First-principles data

Calculations on tetragonal Ba3La (space group P4/mmm, #123) with DFT-LDA yield a volume of 46.5 Å³ per atom.
With LDA+U, we obtain for cubic Ba3InO (space group Pm-3m, #221) a Poisson's ratio (Hill average) of 0.303, a longitudinal speed of sound in a polycrystal of 3.338 km/s, a transverse speed of sound in a polycrystal of 1.775 km/s and an elastic Debye temperature of 188.9 K.
With optPBE-vdW, we obtain for rhombohedral Mg3BeS4 (space group R-3m, #166) a volume of 16.5 Å³ per atom.
With GGA-PBEsol, we obtain for orthorhombic Mg2ZnSSe2 (space group Cmc21, #36) an energy of formation of -1.09 eV per atom.
With HSE06+D3(BJ), we obtain for monoclinic Al2Se5 (space group C2/m, #12) ([010] axis strained by -3%, remaining dimensions unchanged) (remark: doubtful: the k-points may have missed a band edge, or a crossing of bands) a theoretical smallest direct gap of 2.268 eV.
With HSE06 hybrid DFT, we obtain for tetragonal ZrNbSi2As2 (space group P4mm, #99) a lowest optical phonon at the zone centre (negative if imaginary) of 103.9 cm⁻¹.
Calculations on Fr2LuInI6 (space group Fm-3m) with r2SCAN meta-GGA yield a volume of 49.7 Å³ per atom.
Calculations on rhombohedral Na2ScInCl6 (space group R3, #146) (at the lattice parameters of Na2ScInBr6) with r2SCAN meta-GGA yield a theoretical smallest direct gap of 3.577 eV.
Calculations on cubic Ca4Fe (space group Pm-3m, #221) with GGA-PBEsol yield a bulk modulus of 22 GPa.
With HSE06 hybrid DFT, we obtain for monoclinic Ta2Ti4CN2 (space group C2, #5) (remark: doubtful: it includes the strain energy of another functional's geometry) an energy of formation of -1.08 eV per atom.
Calculations on monoclinic FrCs5H2F4 (space group C2/m, #12) with r2SCAN meta-GGA yield a volume of 29.0 Å³ per atom.
Calculations on D03 triiron aluminide (+2% isotropic strain within the (001) plane) with GGA-PBEsol yield a lowest optical phonon at the zone centre (negative if imaginary) of 200.2 cm⁻¹.
Calculations on tetragonal LaRh2B2N (space group I4/mmm, #139) with HSE06 hybrid DFT yield an energy of formation of -1.11 eV per atom.
With GGA-PBEsol, we obtain for rhombohedral Mg2CoCu3 (space group R-3m, #166) a volume of 13.5 Å³ per atom.
Calculations on NbWS4 (space group P2/m) with HSE06+D3(BJ) (remark: doubtful: the cell and its end members may not have kept one structure) yield an energy of mixing from NbS2 and WS2 in the R-3m structure of 6.670 meV/atom.
With rVV10, we obtain for trigonal H2Hg2O3 (space group P-3m1, #164) (at the lattice parameters of H2Cd2O3) a density of states within about 0.2 eV of the Fermi level of 0.279 states/eV per atom.
Calculations on tetragonal Zr2Ti2PbSb (space group I4mm, #107) with GGA-PBEsol yield an elastic constant C33 of 200.2 GPa, an elastic constant C44 of 55.10 GPa, a Poisson's ratio (Hill average) of 0.307, a longitudinal speed of sound in a polycrystal of 4.812 km/s, a transverse speed of sound in a polycrystal of 2.537 km/s and an elastic Debye temperature of 308.6 K.
With r2SCAN meta-GGA, we obtain for rhombohedral SrLaPSe (space group R3m, #160) (-0.8% isotropic strain within the (0001) plane) (remark: without LO-TO splitting) a top optical phonon of 249 cm⁻¹.
With HSE06 hybrid DFT, we obtain for orthorhombic MoWO6 (space group Cmm2, #35) an energy of formation of -1.99 eV per atom.
Calculations on hexagonal TiNiAl (space group P63/mmc, #194) with r2SCAN meta-GGA yield a theoretical band gap of 0.00 eV.
With r2SCANh+SOC, we obtain for monoclinic GaAlIn3BAs6 (space group Cm, #8) a theoretical band gap of 0.66 eV.
Calculations on hexagonal SrNi2Al3 (space group P6/mmm, #191) with HSE06 hybrid DFT yield an energy of formation of -0.42 eV per atom.
With PET-OMat-S (machine-learned potential), we obtain for HP-bismuth oxide (space group P31c, #159) ((0001) biaxial strain, ε_∥ = +1.6%, ε_⊥ = 0) an energy relative to the unstrained cell of 2.056 meV/atom and a mean in-plane stress, positive in tension of 1.164 GPa.
Calculations on KNa2H3 (space group Immm) with DFT-LDA yield a transverse speed of sound in a polycrystal of 3.117 km/s and an elastic Debye temperature of 408.2 K.